Within PET-OMat-S (machine-learned potential), W2TaTi (Imm2, No. 44) is found to have an E_f of -0.1 eV per atom.
The (010) surface of monoclinic wolframite-type CuWO4 (P2/c) (5.5 Å film) was studied in HSE (remark: not the ground state), where its surface energy γ equals 0.3 J/m².
A (1 1 0)-oriented surface of AlPt2Mg (P4/mmm, No. 123) (4.1 Å film) was studied in r2SCAN+SOC, where its work function equals 4.5 eV.
PdGeBi (C2/m, No. 12) was studied in MACE-MPA-0 (machine-learned potential), where its volume per atom equals 23 Å³ per atom.
Within vdW-DF3-opt2, a neutral Nb vacancy defect (v_Nb) (site 1 of 2) in NbC (P6_3/mmc, No. 194) (48-atom cell) is found to have an electronic DOS in a window of about ±0.4 eV centered on the Fermi energy of 0.347 states/eV per atom.
H6InGaN2F6 (Cm, No. 8) was studied in SevenNet-l3i5 (machine-learned potential), where its highest phonon frequency at q = 0 for the cell used in the calculation equals 3418 cm⁻¹ and its excess enthalpy over a mechanical mixture of Aem2 H3GaNF3 and Aem2 H3InNF3 equals -2.197 meV/atom.
Within PBEsol+D3(BJ), a (0 0 1)-oriented surface of SnCaBa (Pnma, No. 62) (4.8 Å film) (remark: doubtful: it includes the strain energy of another functional's geometry) is found to have a surface energy γ of 0.8 J/m².
Sc2TaNbO8 (Immm) was studied in WC, where its computed E_gap equals 2.2 eV.
Within HSE, a (0 0 1)-oriented surface of CrCa3N3 (Cmcm, No. 63) (12.5 Å film) is found to have an ionisation energy of 3.4 eV.
Y replacing Sc (Y_Sc) in TaScN2 (P6_3/mmc, No. 194) (1 in 8) was studied in GGA-PBEsol, where its electronic DOS in a window of about ±0.4 eV centered on the Fermi energy equals 0.046 states/eV per atom.
A (11-20)-oriented surface of CrLiSe2 (P-3m1, No. 164) (10.9 Å film) was studied in r²SCAN, where its electron affinity (EA) equals 5.0 eV.
A (0 0 1)-oriented surface of AuCsTe (Pmma, No. 51) (21.8 Å film) was studied in HSE, where its mean nearest-neighbour distance equals 3.006 Å, its extent of the slab's atomic coordinates along the surface normal equals 18.89 Å and its closest atom–atom distance equals 2.610 Å.
Within PET-OMAD-S (machine-learned potential), Si replacing Sb (Si_Sb) (site 2 of 2) in CaSb (P-62m, No. 189) (1 in 18) (remark: doubtful) is found to have a substitution energy of 1.6 eV.
Within r²SCAN, a (1 0 0)-oriented surface of Mo2WNb3 (Cmmm, No. 65) (6.8 Å film) is found to have a mean nearest-neighbour distance of 2.741 Å, an extent of the slab's atomic coordinates along the surface normal of 4.481 Å and a closest atom–atom distance of 2.731 Å.
A (0 1 0)-oriented surface of ordered Cd0.5Zn0.5S (Cm, No. 8) (3.9 Å film) was studied in PBEsol+D3, where its ionisation energy equals 6.1 eV.
Ga replacing Sn (Ga_Sn) (10-fold site) in Sn3Pt2 (P6_3/mmc, No. 194) (16.7% Ga) was studied in r²SCAN, where its electronic DOS in a window of about ±0.4 eV centered on the Fermi energy equals 0.287 states/eV per atom.